Calculated properties

antiparallel two-layer stack whose upper PtSe2 layer glides over the lower HfS2 layer from AbC AcB to AbC BaC stacking order, anion positions in capital letters, lowest plane first, strained to remove the lattice mismatch by rev-vdW-DF2 (remark: not checked against measurements) → lattice const. 3.663 Å, change in the potential step ΔV = V(vacuum above) − V(vacuum below) -98.2 mV, magnitude of ΔP_2D/2 on switching (out-of-plane dipole per unit area) 0.435 pC/m